{"compound": "pair of bare Ru(0001) and, as its reference, amorphous TiO₂ with 4.1 OH/nm²", "system": "initial uptake of tricarbonyl(trimethylenemethane)ruthenium after the inhibitor 3-hexyne (100 Pa; a full layer wherever it stays), at 10 Pa precursor", "method": "transition-state theory on rev-vdW-DF2//r2SCAN+rVV10 (no better than guessing on published processes)", "remark": "this method missed its lab check on sticking probabilities; first steps on ideal surfaces, not a film's selectivity; one patch of a glass that a learned potential made; the limits are for a further step that takes 1 s or no time; this approach missed its lab check on selectivity; uptake on Ru(0001) is rough; uptake on TiO2 is rough", "lower limit of the common logarithm of the Ru(0001)-to-TiO₂ uptake-rate ratio at 350 °C": -10.5, "upper limit of log10(R_Ru(0001)/R_TiO₂) for uptake at 350 °C": -8.0}